Simulation summary

compound & symmetry & case & theory & min. optical phonon freq. at Γ (imag. as negative) [cm⁻¹] \\
\hline
Zr2SSe2Te & Cm & -1% uniaxial strain along [010] & r²SCAN+D3(BJ) & 64.68 \\
orthorhombic nickel germanide & - & -1% (001) biaxial strain & r²SCAN & 105.3 \\